Formula, Symmetry, Case, Theory, Remark, Result
Bi6SeO12, R-3, interstitial Bi, r2SCAN with HSE06 band edges, further charges may be stable, number of unpaired electrons in the +5 charge state 0.00; number of unpaired electrons in the +3 charge state 0.00; number of unpaired electrons in the +2 charge state 1; number of unpaired electrons in the +1 charge state 0.00
PdScF6(10-1) slab, "P-1, #2", "F termination above 2 F, from the bulk band edges", HSE06 hybrid DFT, -, ionization potential (IP) 9.23 eV
Ba20Ga5Ir7O44, Pm, -, r2SCAN meta-GGA, -, dNN(Ga–O) 1.80 Å; dNN(Ir–O) 1.89 Å; dNN(Ba–O) 2.48 Å
In4AsP3, Amm2, "(100) surface, ending in In2P2 over In2AsP, from the bulk band edges", HSE06 hybrid DFT, -, CBM depth below vacuum 4.34 eV
Cu3AsS2Se2, I-42m, random alloy, r2SCAN meta-GGA, -, heat of formation -0.23 eV per atom
Ca2PdO4, "Pbam, #55", Ca-site Y, r2SCAN with HSE06 band edges, further charges may be stable, zero-phonon line energy E_ZPL for capture of a hole by the defect with charge 0 1.71 eV; Franck–Condon shift for hole capture at charge 0 0.70 eV; mean energy of the phonons coupled to hole capture by a centre of charge 0 47 meV; lower limit on the Huang–Rhys factor for hole capture by a center of charge 0 15.0; crossing-point barrier for nonradiative multiphonon hole capture by the center in charge state 0 0.37 eV; vertical emission energy for radiative hole capture by the 0 state 1.01 eV
CuBeGaSe3, "Cm, #8", Cu antisite on the Ga site, r2SCAN with HSE06 band edges, further charges may be stable, number of unpaired electrons in the -1 charge state 1; number of unpaired electrons in the -2 charge state 0.00
double perovskite Ca2ScSbO6, -, Sc antisite on the Ca site, DD-RSH-CAM, -, (−1/+1) transition level above the valence band 6.04 eV; (−1/+1) transition level below the conduction band 1.45 eV